DFT results

compound & case & method & remark & log10 of the zero-point-corrected reverse rate per second (at 125 °C) & log10 of the zero-point-corrected reverse rate per second (at 400 °C) \\
\hline
a Si dangling bond (backed by three O) near the interface of SiO2 on Si(001) (model 2) & 2.6 Å into the amorphous SiO2 from interface 1, total charge 0, reaction: Si• + NH3 → Si-NH2 + H & LC-ωPBE + transition-state theory with a kT/h prefactor & one path at one site in one model; the bonds that change differ from those named; the released atom ends up bonded, not free; only one step of a longer route, starting from an intermediate; not checked against measurements & -3.8 & 3.2 \\